Calculated properties

- Li2MgZnH6 [Fm-3m]: PET-OMat-S (machine-learned potential) formation energy -0.06 eV/atom
- ScBN2 [Cm]: PBE+D3(BJ) formation energy -0.78 eV/atom
- GaAlNSb [P3m1]: DFT-PBE formation energy -0.03 eV/atom
- TlInN2 [Cm]: PET-OMAD-S (machine-learned potential) formation energy 0.40 eV/atom
- NbMoO5 [I4mm]: revTPSS (remark: doubtful: it includes the strain energy of another functional's geometry) formation energy -2.05 eV/atom
- HgCdSSe [R3m]: DFT-PBE (remark: doubtful: it includes the strain energy of another functional's geometry) formation energy -0.42 eV/atom
- HfPtS2Te2 [Cm]: DFT-PBE formation energy -0.81 eV/atom
- iridarsenite (iridium diarsenide): DFT-PBEsol formation energy -0.50 eV/atom